Formula, Space group, Functional, Enthalpy of formation [eV per atom]
InGaAl2N4, Pm, hybrid DFT (HSE06), -0.83